Calculated properties

Cu$_2$BeGeS$_4$ (I-42m)
functional: r2SCAN
mean phonon frequency (Cu): 127 cm-1
mean phonon frequency (Be): 449 cm-1
mean phonon frequency (Ge): 201 cm-1
mean phonon frequency (S): 283 cm-1

CuCdAlS$_3$ (Cm), electrons
functional: HSE06 + SOC
highest power factor over relaxation time (300 K): 1.9 ×10¹⁰ W/(m K² s)
highest power factor over relaxation time (600 K): 5.2 ×10¹⁰ W/(m K² s)
highest power factor over relaxation time (900 K): 9.2 ×10¹⁰ W/(m K² s)

orthorhombic InVO$_4$, electrons
functional: HSE06 + SOC
Seebeck coefficient at 600 K (doping 1e+18 per cm³): -748 μV/K
Seebeck coefficient at 600 K (doping 1e+19 per cm³): -550 μV/K
Seebeck coefficient at 600 K (doping 1e+20 per cm³): -352 μV/K
Seebeck coefficient at 600 K (doping 1e+21 per cm³): -166 μV/K

Cu$_2$InAlTe$_4$ (I-4), electrons
functional: r2SCAN + SOC
remark: The undoped crystal's own electrons and holes change the coefficient by 10 μV/K or more up to 10¹⁸ per cm³ at 900 K, and the second set's often at heavier doping and lower temperature too. Those values hang on the gap, and on giving electrons and holes the same relaxation time. r2SCAN usually makes a gap too narrow. HSE06 gives these bands a gap of 1.34 eV
highest power factor over relaxation time (with a coefficient of at least 100 microvolt per K, 300 K): 6.2 ×10¹⁰ W/(m K² s)